First-principles data

Ge5TeSe4 [C2/m, No. 12], (101) surface plane, Ge5TeSe4 termination above Ge5TeSe4, from the bulk band edges by HSE06 => ionization energy 4.02 eV